Simulation summary

crystal & case & method & remark & shortest La–X distance (X = any atom) [angstrom] \\
\hline
an extra La atom in amorphous AlN & charge +2, mean over cells' lowest sites & DFT-r2SCAN & this method missed its lab check; a learned potential made the glass; charge or spin leaves the guest in some cells & 2.38 \\
interstitial La in amorphous SiO$_2$ & q = +1, average of the lowest-energy sites of the cells & DFT-r2SCAN & this method missed its lab check; a learned potential made the glass & 2.11 \\
extra La atom in OSG (SiCOH) in which one quarter of the bridges are CH$_2$ & q = 0, average of the lowest-energy sites of the cells & DFT-r2SCAN & this method missed its lab check; the glass is a bond-switching model & 2.22 \\
interstitial La in amorphous Al$_2$SiO$_5$ & q = +3, average of the lowest-energy sites of the cells & DFT-r2SCAN & this method missed its lab check; a learned potential made the glass & 2.37 \\